Computed values

* Mg3La4Co2 [P2/m], neutral Mg vacancy (10-fold site), 36-atom cell: MS-PBEl density of states N(E) averaged over approximately E$_F$ ± 0.4 eV 0.915 states/eV per atom
* B$_2$CrV [Amm2], molybdenum replacing vanadium (Mo$_{V}$), 1 in every 7 substituted: rev-vdW-DF2 density of states N(E) averaged over approximately E$_F$ ± 0.4 eV 0.557 states/eV per atom
* Mo$_2$NbO$_{10}$V [P4mm], neutral molybdenum vacancy (Vac$_{Mo}$), supercell of 28 atoms: DFT (LDA) density of states N(E) averaged over approximately E$_F$ ± 0.4 eV 0.361 states/eV per atom, net μ$_{spin}$ per cell 0.001 μB, highest spin magnetic moment among all atomic sites 0.000 μB
* O$_4$RuY [P2$_1$/c]: DFT-r2SCAN density of states N(E) averaged over approximately E$_F$ ± 0.4 eV 0.552 states/eV per atom
* P$_3$Pd$_3$Sr$_2$ [Immm], calcium replacing strontium (Ca$_{Sr}$) (next to 6 P and 8 Pd), 12.5% Ca doping: DFT-r2SCAN density of states N(E) averaged over approximately E$_F$ ± 0.4 eV 0.341 states/eV per atom
* 2H-niobium disulfide, bromine replacing sulfur (Br$_{S}$), 2.78% Br doping: SG4 (remark: doubtful: the cells may differ in a second way, such as a distortion that only some of them made, so their differences needn't come from the stated change) density of states N(E) averaged over approximately E$_F$ ± 0.4 eV 0.641 states/eV per atom
* La8PtAs3Te4 [R-3m], neutral Te interstitial, 32-atom cell: DFT-HSE06 density of states N(E) averaged over approximately E$_F$ ± 0.4 eV 0.418 states/eV per atom
* ZrMo2B4 [C2/m]: DFT-PBEsol density of states N(E) averaged over approximately E$_F$ ± 0.4 eV 0.362 states/eV per atom